formula, symmetry, system, functional, remark, result
SnGe4SeTe4, #8, "(100) biaxial strain, ε = -1%", rVV10, -, "hole mass (harmonic mean over directions) 0.223 m_e; energy relative to the unstrained cell 0.909 meV/atom; mean in-plane stress, positive in tension -0.522 GPa"
In2GaAlO6, R3, at 8 GPa, RPBE, -, hole mass (harmonic mean over directions) 2.011 m_e
Lu2InGaO6, #164, -, vdW-DF-C09, -, hole mass (harmonic mean over directions) 0.468 m_e
In3Se2S, -, 2D sheet, DFT (PBEsol), doubtful, hole mass (harmonic mean over directions) 7.656 m_e
Sr2TeCl2, #72, -, DFT (PBE), doubtful, hole mass (harmonic mean over directions) 4.427 m_e
Pb2SnTiO6, #99, -, r2SCAN meta-GGA, -, hole mass (harmonic mean over directions) 0.657 m_e
In3GaSe2S2, #160, "(0001) biaxial strain, ε = +0.8%", rev-vdW-DF2, doubtful: the gap is so narrow that the bands may be inverted, hole mass (harmonic mean over directions) 0.240 m_e
Si5GeN8, #9, +4.5% shear deformation between [001] and [010], r2SCAN meta-GGA, doubtful, hole mass (harmonic mean over directions) 1.389 m_e
Sn2GeSi7, Cm, "+2% biaxial strain in the (010) plane, other dimensions held", DFT (PBE), doubtful: the gap is so narrow that the bands may be inverted, hole mass (harmonic mean over directions) 0.134 m_e
Ge3SiO8, C2/m, -2.4% uniaxial strain along [001], GLLB-SC, -, hole mass (harmonic mean over directions) 1.658 m_e
BaPbSn2O6, #38, "(001) biaxial strain, ε = +1%", DFT (PBEsol), doubtful, hole mass (harmonic mean over directions) 1.438 m_e
Tl2Te5, #87, -, DFT (PBE), -, hole mass (harmonic mean over directions) 0.267 m_e